When h-BN ((0001) biaxial strain, ε = +3%) is calculated with rev-vdW-DF2, the energy relative to the unstrained structure is 49.75 meV/atom and the ⟨σ∥⟩ (tension positive) is 27.66 GPa.